DFT results

| Formula | Space group | Method | Remark | Mixing energy relative to Ti₂WNi and Ti₂WPd in the Fm3̄m structure [meV atom⁻¹] |
|---|---|---|---|---|
| PdNi₂W₃Ti₆ | Immm | optPBE-vdW | doubtful: it includes the strain energy of another functional's geometry | 1.593 |